DFT results

Formula	Symmetry	Case	Theory	Result
Sr6RhGa2	#189	-	PET-OMAD-S (machine-learned potential)	bulk modulus B 25 GPa
VNiGe	#11	(010) face, 10.1 Å thick film	HSEsol+SOC	theoretical energy band gap 0.0 eV